At the HSE06-D3(BJ)//r2SCAN+rVV10 level, the reaction O-H* + Y(MeCp)3 → O-Y(MeCp)2* + MeCpH (Y(MeCp)3 = tris(methylcyclopentadienyl)yttrium) at a full inhibitor layer of butanethiol (bound by BuSH + OH* → C4H9S* + H2O; 3.3 per nm²), less one molecule per cell, on OH-terminated amorphous HfO<sub>2</sub> (6.7 OH nm⁻²) (A = 1.19 nm² per cell) (remark: not checked against measurements; one patch of a glass that a learned potential made; the separated products may be too high) shows a reaction energy from the separated reactants to the separated products of -0.39 eV.